Compound	Symmetry	System	experiment	Functional	Remark	Surface energy γ [J/m2]
WMoSi4 (100)	C2/m	7.8 Å slab	-	DFT (PBEsol)	-	2.67
Ti2VCN2	P3m1	(11-20) surface, 4.4 Å film	-	SevenNet-l3i5 (machine-learned potential)	-	2.73
GaAlAsSb (11-20)	P3m1	4.2 Å slab	-	PET-OMAD-S (machine-learned potential)	-	0.53
B2 cesium bromide (110)	-	15.0 Å slab	-	PBE+D3(BJ)	doubtful: it includes the strain energy of another functional's geometry	0.25
InAuPdSn	P3m1	(11-20) surface, 4.2 Å film	-	DFT (PBE)	doubtful: it includes the strain energy of another functional's geometry	0.68
β-gallium(III) oxide (100)	C2/m	17.9 Å slab	-	revPBE	doubtful: it includes the strain energy of another functional's geometry	0.36
TiMoN2O2	C2/m	(001) surface, 18.9 Å film	-	r2SCAN meta-GGA	doubtful: it includes the strain energy of another functional's geometry	0.71
PbSb2O6-type strontium metaantimonate (10-11)	P-31m	14.0 Å slab	-	DFT-LDA	doubtful: it includes the strain energy of another functional's geometry	1.13
Sn2SSe (100)	Pmn2_1	6.2 Å slab	-	vdW-DF	doubtful: it includes the strain energy of another functional's geometry	0.43
Zn2SeTe (11-20)	R3m	8.3 Å slab	-	PBE+D3	doubtful: it includes the strain energy of another functional's geometry	0.49
CsCl-type rubidium chloride (110)	-	11.0 Å slab	-	PBE+D3(BJ)	doubtful: it includes the strain energy of another functional's geometry	0.30
W2MoSi6 (110)	Fmmm	5.9 Å slab	-	MACE-MPA-0 (machine-learned potential)	-	2.34
Fe4Co (001)	I4/mmm	14.1 Å slab	-	WC	doubtful: it includes the strain energy of another functional's geometry	3.05
PbFCl	P63/mmc	(11-20) surface, 4.3 Å film	-	SevenNet-l3i5 (machine-learned potential)	-	0.15
delta-tungsten mononitride (11-20)	-	4.3 Å slab	-	DFT (PBE)	-	1.89
barium hydride (001)	Pnma	7.8 Å slab	-	DFT (PBE)	doubtful: it includes the strain energy of another functional's geometry	0.44
CdSnTe3 (11-20)	R3m	8.7 Å slab	-	PBE+D3(BJ)	doubtful: it includes the strain energy of another functional's geometry	0.34
FeCoNi (100)	I4mm	3.7 Å slab	-	MEAM (force field)	-	2.17
bcc tantalum (111)	-	13.3 Å slab	Ta (Im-3m): mean surface energy = 2.5 J/m² (solid-vapor, at the melting point)	spline MEAM (force field)	-	3.56
PtCu2 (11-20)	P-3m1	4.0 Å slab	-	EAM (force field)	-	2.38
FeCo2Ni2	C2/m	(100) surface, 3.5 Å film	-	MACE-MPA-0 (machine-learned potential)	-	2.44
EuMnCoAs2 (100)	I-4m2	5.9 Å slab	-	DFT (PBEsol)	-	1.54
anti-Ruddlesden–Popper Ca4Bi2O (100)	-	11.7 Å slab	-	SevenNet-0 (machine-learned potential)	-	0.54
InAl2AsBi2 (010)	Cm	8.9 Å slab	-	DFT (PBE)	-	0.34
WNi	P4/mmm	(110) surface, 3.7 Å film	-	r2SCAN meta-GGA	-	2.81
copper(I) oxide (111)	Pn-3m	9.8 Å slab	-	PBE+U+D3(BJ)	doubtful: it includes the strain energy of another functional's geometry	1.31
chalcopyrite BeSiAs2 (110)	I-42d	15.1 Å slab	-	WC	doubtful: it includes the strain energy of another functional's geometry	1.00
L12 Fe3Ga	Pm-3m	(111) surface, 6.2 Å film	-	r2SCAN+rVV10	doubtful: it includes the strain energy of another functional's geometry	2.31
osbornite (titanium nitride)	-	(110)-oriented surface, 10.5 Å slab	-	MEAM (force field)	-	3.26
Bi2NbVO8 (100)	I-4m2	11.1 Å slab	-	DFT-LDA	doubtful: it includes the strain energy of another functional's geometry	0.46
wurtzite aluminum antimonide (11-20)	-	6.5 Å slab	-	PBEsol+D3(BJ)	doubtful: it includes the strain energy of another functional's geometry	0.80
Si2CGe	P3m1	(11-20) surface, 5.2 Å film	-	r2SCAN meta-GGA	-	0.71